Calculated properties

ZrTa2C2 in Immm, #71 by RPBE → H adsorption energy (RPBE) -0.79 eV, N adsorption energy (RPBE) -2.96 eV, hydrogen adsorption energy minus nitrogen adsorption energy calculated with the RPBE functional 2.174 eV
Mn9FeCo8Al18 in C2/m, #12 by r2SCAN → shear elastic modulus 93 GPa, elastic modulus (E) 222 GPa
Mg2Si5N8 in Cc by evGW0 from r2SCAN → Eg^dir (evGW₀) 5.72 eV
Tb2Ni2In in Cmmm, #65 by r2SCAN, from the Fermi surface → average plasma frequency 4.36 eV
ordered CdSe0.2S0.8 in R3m, #160 by G0W0 with spin-orbit coupling → calculated E_gap 1.9 eV
Y2Pd5Zn5 in Pmmm, (111) surface by r2SCAN → γ_surf 1.4 J m⁻²
Na2BaSi2O6 in P2_1, #4 by an optimally tuned hybrid with spin-orbit coupling → calculated E_gap 8.2 eV
RhAsTe in P2_13, #198, (201) surface by r2SCAN+rVV10 → γ_surf 1.4 J m⁻²
Cu2MgGeSe4 in I-42m, #121, neutral Cu vacancy (V_{Cu}) by r2SCAN → M_tot(with vacancy) − M_tot(pristine) 0.00 Bohr magnetons
TlCu7Sb8F48 in Fm-3m, #225 by r2SCAN → E_f -2.2 eV per atom
Mo8Ga41 in R-3, #148 by r2SCAN → total magnetic moment per atom 0.0 μB per atom
zirconium tungstate in P-3m1, #164 by r2SCAN+rVV10 → E_f -2.7 eV per atom